antiparallel CdI2-type ZnI2 bilayer, sliding path from AbC AcB stacking to AbC BaC stacking, site order: bottom to top, uppercase = anion by r²SCAN+rVV10 (remark: not checked against measurements; rough, as the fitted sliding curve is poor; the shear stress is rough) => τ_max for interlayer sliding 211 MPa
a bilayer of MoSSe (S-Mo-Se from the bottom) on MoSSe (Se-Mo-S from the bottom) sliding from AbA BcB to AbA CaC stacking, under a vertical pressure of 1 GPa, sites lettered from the bottom, anions in capitals by r²SCAN+rVV10 (remark: not checked against measurements) => τ_max for interlayer sliding 647 MPa, monolayer C11^2D 132.2 N/m, monolayer C12^2D 31.5 N/m
an antiparallel bilayer of BN sliding from Ab Ba to Ab Cb stacking, sites lettered from the bottom, anions in capitals by rev-vdW-DF2 (remark: not checked against measurements) => peak interlayer shear stress (out of Ab Ba stacking) 291 MPa
bilayer of GaSe-type GaInS2 (S-Ga-In-S from the bottom) on SnS2 sliding from AbC AccA to AbC BaaB stacking, stacking listed bottom to top, anions in uppercase, layers strained to a common in-plane lattice constant by r²SCAN+rVV10 (remark: not checked against measurements; the shear stress is rough) => τ_max out of AbC AccA stacking 325 MPa
a bilayer of GaSe-type In2SeTe (Se-In-In-Te from the bottom) sliding from AbbA BccB to AbbA CaaC stacking, sites lettered from the bottom, anions in capitals by DFT-LDA (remark: not checked against measurements) => peak interlayer shear stress (out of AbbA BccB stacking) 412 MPa
bilayer of GaSe-type GaInS2 (S-In-Ga-S from the bottom) on ZrS2 sliding from AbC AbbA to AbC BccB stacking, stacking listed bottom to top, anions in uppercase, layers strained to a common in-plane lattice constant by r²SCAN+rVV10 (remark: not checked against measurements; the shear stress is rough) => peak interlayer shear stress (out of AbC AbbA stacking) 333 MPa